Compound & Case & Functional & Remark & Maxwellian-averaged ionization rate coefficient at an electron temperature of 2 eV [m³/s] & Maxwellian-averaged ionization rate coefficient at an electron temperature of 3 eV [m³/s] & Maxwellian-averaged ionization rate coefficient at an electron temperature of 5 eV [m³/s] & Maxwellian-averaged ionization rate coefficient at an electron temperature of 10 eV [m³/s] \\
\hline
gaseous PH2F & name: fluorophosphine & binary-encounter-Bethe (BEB) theory on Hartree-Fock orbitals with an ωB97M-V threshold & not checked against measurements & 1e-16 & 8.6e-16 & 5.7e-15 & 3.1e-14 \\